First-principles data

formula	symmetry	system	method	result
PbSrAsBr	#160	in the PbSrPBr lattice	rev-vdW-DF2	photon energy at which the absorption coefficient reaches 10 μm⁻¹ 2.033 eV; optical reflectivity at a wavelength of 589 nm 34.15 %; index of refraction at 589 nm 3.723; optical constant k at λ = 589 nm 0.556; index of refraction at 193 nm 0.993; optical constant k at λ = 193 nm 1.522
Cu2As2O7	C2/m	+1.6% uniaxial strain along [001]	HSEsol	magnetic moment per atom 0.18 μB per atom
BaAg<sub>2</sub>GeSe<sub>2</sub>Te<sub>2</sub>	#42	in the BaAg<sub>2</sub>SiSe<sub>2</sub>Te<sub>2</sub> lattice	HSE06	theoretical min. direct gap 0.873 eV
AlB2-type NbB2	P6/mmm	-	PBEsol	lowest optical phonon frequency at Γ (imaginary shown as negative) 437.8 cm^-1